First-principles data

formula & system & functional & remark & result \\
\hline
1H-MoSe2 monolayer (free-standing) with one upper-face Se replaced by O, plus one Ar atom & - & transition-state theory on RPBE-D3(0) on r2SCAN+rVV10 geometries & not checked against measurements; bonds of the sheet break open; new bonds form within the sheet; assumes that the spin changes freely; rough, by a factor of ten or more; no tunnelling & per-pore rate of crossing the membrane barrier as log₁₀(r/s⁻¹), from the free gas at 25 °C and 1 bar -144.1; per-pore rate of crossing the membrane barrier as log₁₀(r/s⁻¹), from the free gas at 400 °C and 1 bar -60.5 \\
one Si atom on free-standing monolayer h-BN with a four-atom hole (one B and its three neighbours) & - & transition-state theory on rev-vdW-DF2 on r2SCAN+rVV10 geometries & not checked against measurements; bonds of the sheet break open; only between two bound sites, not for getting free; leaving the opening costs more; rough, by a factor of ten or more; no tunnelling & log10 of the rate constant in s⁻¹ for crossing the barrier through the sheet from the landing site at 25 °C -13.4; log10 of the rate constant in s⁻¹ for crossing the barrier through the sheet from the landing site at 400 °C 1.1 \\
one Cl atom on free-standing monolayer 1H-WS2 with a double S vacancy spanning both faces at minimum separation & - & transition-state theory on RPBE-D3(0) on r2SCAN+rVV10 geometries & not checked against measurements; bonds of the sheet break open; the atom probably desorbs more easily than it passes; rough, by a factor of ten or more; no tunnelling & log10 of the rate constant in s⁻¹ for crossing the barrier through the sheet from the landing site at 25 °C -54.5; log10 of the rate constant in s⁻¹ for crossing the barrier through the sheet from the landing site at 400 °C -17.2 \\
one F atom on free-standing monolayer 1H-WS2 with a double S vacancy spanning both faces at minimum separation & - & transition-state theory on RPBE-D3(0) on r2SCAN+rVV10 geometries & not checked against measurements; bonds of the sheet break open; only between two bound sites, not for getting free; rough, by a factor of ten or more; no tunnelling & log10 of the rate constant in s⁻¹ for crossing the barrier through the sheet from the landing site at 25 °C -41.8; log10 of the rate constant in s⁻¹ for crossing the barrier through the sheet from the landing site at 400 °C -11.4 \\
lone F atom on monolayer h-BN (free-standing) with an SW (5-7-7-5) defect & the relaxed defect's faces differ, one named the top side & transition-state theory on HSE06-D3(BJ) on r2SCAN+rVV10 geometries & not checked against measurements; bonds of the sheet break open; the atom heals the defect; rough, by a factor of ten or more; no tunnelling & log10 of the penetration rate constant in s⁻¹ from the landing site when arriving from above, 25 °C -47.5; log10 of the penetration rate constant in s⁻¹ from the landing site when arriving from above, 400 °C -14.1 \\
one HF molecule on free-standing pristine monolayer InSe & - & transition-state theory on r2SCAN+rVV10 & not checked against measurements; bonds of the sheet break open; the molecule splits and forms again on the way; rough, by a factor of ten or more; no tunnelling & per-pore rate of crossing the membrane barrier as log₁₀(r/s⁻¹), from the free gas at 25 °C and 1 bar -18.2; common logarithm of the kinetic prefactor in s⁻¹ for transmission through one opening from gas at 1 bar and 25 °C 6.0; per-pore rate of crossing the membrane barrier as log₁₀(r/s⁻¹), from the free gas at 400 °C and 1 bar -5.3; common logarithm of the kinetic prefactor in s⁻¹ for transmission through one opening from gas at 1 bar and 400 °C 5.4 \\
one S atom on suspended monolayer graphene with a mono-F-terminated V6 vacancy (6 terminated rim atoms) & - & transition-state theory on HSE06-D3(BJ) on r2SCAN+rVV10 geometries & not checked against measurements; the atom probably desorbs more easily than it passes; rough, by a factor of ten or more; no tunnelling & log10 of the rate constant in s⁻¹ for crossing the barrier through the sheet from the landing site at 25 °C -26.0; log10 of the rate constant in s⁻¹ for crossing the barrier through the sheet from the landing site at 400 °C -4.4 \\
one Se atom on free-standing graphene with a trivacancy & - & transition-state theory on RPBE-D3(0) on r2SCAN+rVV10 geometries & not checked against measurements; bonds of the sheet break open; only between two bound sites, not for getting free; assumes that the spin changes freely; rough, by a factor of ten or more; no tunnelling & log10 of the rate constant in s⁻¹ for crossing the barrier through the sheet from the landing site at 25 °C -12.3; log10 of the rate constant in s⁻¹ for crossing the barrier through the sheet from the landing site at 400 °C 1.6 \\
one sulfur atom on free-standing monolayer hexagonal BN with a B monovacancy whose 3 surrounding atoms are replaced by O & - & transition-state theory on RPBE-D3(0) on r2SCAN+rVV10 geometries & not checked against measurements; bonds of the sheet break open; the atom probably desorbs more easily than it passes; rough, by a factor of ten or more; no tunnelling & log10 of the rate constant in s⁻¹ for crossing the barrier through the sheet from the landing site at 25 °C -26.3; log10 of the rate constant in s⁻¹ for crossing the barrier through the sheet from the landing site at 400 °C -5.0 \\
one Si atom on free-standing monolayer 1H-WSe2 with two Se vacancies, one in each face and as close as they can be & - & transition-state theory on r2SCAN+rVV10 & not checked against measurements; bonds of the sheet break open; only between two bound sites, not for getting free; leaving the opening costs more; rough, by a factor of ten or more; no tunnelling & log10 of the rate constant in s⁻¹ for crossing the barrier through the sheet from the landing site at 25 °C -17.0; log10 ν₀ for crossing through the sheet from the landing site, 25 °C (ν₀ in s⁻¹) 12.9; log10 of the rate constant in s⁻¹ for crossing the barrier through the sheet from the landing site at 400 °C -0.3; log10 ν₀ for crossing through the sheet from the landing site, 400 °C (ν₀ in s⁻¹) 12.9 \\
one H atom on free-standing pristine monolayer 1H-WS2 & - & transition-state theory on HSE06-D3(BJ) on r2SCAN+rVV10 geometries & not checked against measurements; bonds of the sheet break open; the atom probably desorbs more easily than it passes; rough, by a factor of ten or more; no tunnelling & log10 of the rate constant in s⁻¹ for crossing the barrier through the sheet from the landing site at 25 °C -4.2; log10 of the rate constant in s⁻¹ for crossing the barrier through the sheet from the landing site at 400 °C 5.5 \\